bare Si(100), with buckled dimers (p(2×2)), surface Si atom (bonded to 3 Si, and to Cl of the adsorbate; 0.5 Å below the adsorbate-free surface's top heavy atom; one of 2 alike) beside intact adsorbed InCl3, coverage 0.85 per nm² by r2SCAN+rVV10 (remark: partly dissociated, with a bond stretched by over 18%; at best metastable, as a reacted form is lower) => length of the shortest silicon–silicon bond 2.32 Å, maximum bond distance r_max(Si–Si) 2.39 Å, silicon–chlorine bond distance to the adsorbate 2.14 Å